DFT results

AlN (space group No. 186), ordered alloy with Sc substituting for 1 of 4 Al atoms, WZ structure, P3m1 Al3ScN4 cell, charge state q = 0, Sc substituted on whole (0001) planes / r2SCAN (remark: a metastable form, as the cell has a lower one with no load; good to about 1 Å³) / volume change per Sc atom (from the pure host) 7.6 Å³